Computed values

r2SCAN meta-GGA predicts that AlTaO4 in C2/m has a compression modulus of 202 GPa.
Measurements on Cu2ZnSiTe4 (I-42m) find a band gap of 1.47 eV (stannite, 300 K, direct) and a density of 5.77 g/cm³ (stannite, 300 K, X-ray). r2SCANh gives stannite Cu2ZnSiTe4 in #121 a computed Eg (direct) of 1.15 eV, a computed band gap with SOC of 0.87 eV, a ρ of 5.72 g/cc and an E_compound − E_competing phases of -1 meV/atom.
G0W0 from PBEsol predicts that Ti5Nb3 in #123 (start: PBEsol) has an inelastic lifetime τ of 2 eV electrons from PBEsol-based G0W0 of 3.8 fs, a hot-electron inelastic scattering length at 2 eV by G0W0 starting from PBEsol of 1.5 nm, a τh at 2 eV (G₀W₀, PBEsol starting point) of 2.6 fs, a hole λ_inel (2 eV, G₀W₀ on PBEsol) of 0.8 nm and a hot-electron inelastic scattering length at 5 eV by G0W0 starting from PBEsol of 0.5 nm.
DD-RSH-CAM with spin-orbit coupling gives beta-gallia a computed difference between the lowest direct and fundamental band gaps (E_dir − Eg) in DD-RSH-CAM of 0.00 eV.
r2SCAN+rVV10 gives GaGeTe3 in #162 a ΔHf of -0.2 eV per atom.
Boltzmann equation in r2SCAN+rVV10, with In's mass set to 45 predicts that ScInS3 in #36 (temperature: 300, mass of: In, mass: 45.0) has a Tr(κph)/3 at T = 300 K from the phonon Boltzmann equation at the r2SCAN level, with one atomic species assigned a different mass of 5.52 W m⁻¹ K⁻¹, a phonon thermal conductivity κph in the highest-κ direction at 300 K, from the Boltzmann equation with r2SCAN and a modified mass for one element of 8.60 W m⁻¹ K⁻¹, a lattice thermal conductivity along the least conductive direction at 300 K (BTE, r2SCAN, one element's atomic mass modified) of 1.41 W m⁻¹ K⁻¹, a lattice thermal conductivity anisotropy κ_max/κ_min at 300 K with one element's mass changed (BTE, r2SCAN) of 6.09, an isotopically pure average lattice thermal conductivity at 300 K (r2SCAN, BTE, one element's mass changed) of 5.54 W m⁻¹ K⁻¹ and an average frequency-normalised phonon broadening at 300 K from Boltzmann transport in r2SCAN with a modified mass for one element of 1.70 %.
r2SCAN meta-GGA gives Y3Si5 in #190 a mean atomic volume of 20 A^3/atom.
r2SCAN+rVV10 predicts that CaCdF4 in #141 (remark: without LO-TO splitting) has a maximum zone-center phonon frequency (no LO-TO splitting) of 407 cm⁻¹.
r2SCAN meta-GGA predicts that Mg2SnSiN4 in #121 has a Debye sound velocity of 4.91 km/s, a longitudinal sound velocity along the fastest direction of 8.85 km/s, a lowest elastic wave velocity along any direction of 2.95 km/s, an acoustic impedance Z (polycrystal) of 34.8 MRayl and a Cahill minimum thermal conductivity κ_min at 300 K of 1.36 W m⁻¹ K⁻¹.
Boltzmann transport at a constant relaxation time (r2SCAN's bands fitted to HSE06's, with spin-orbit coupling) predicts that GeTe (germanium monotelluride) in #62 (temperature: 900, bands: hse06, doping: 20) has a S (p-type, 10²⁰ cm⁻³, 900 K, constant τ) of 230 uV/K, an inertial (conductivity) effective mass at 900 K with 10²⁰ holes/cm³ of 0.44 m_0, a Fermi surface complexity factor at 900 K for a hole concentration of 10²⁰ cm⁻³ of 2.9, a (S²σ)_max for hole doping (CRTA, τ = 10 fs, T = 900 K) of 42.4 μW/(cm K²), a (S²σ)_max for hole doping along the highest-PF axis (CRTA, τ = 10 fs, T = 900 K) of 72.0 μW/(cm K²) and a p-type power factor anisotropy at 900 K (best-axis peak over worst-axis value at the same doping) of 3.2.
r2SCAN+rVV10 gives CsGa3(SeO3)2F6 in P63mc a ρ of 4.53 g/cc, an E_compound − E_competing phases of -18 meV/atom and a cohesive energy of 4.27 eV per atom.
r2SCAN+rVV10 predicts that RbBS2 in #167 has a ΔHf of -1.0 eV per atom.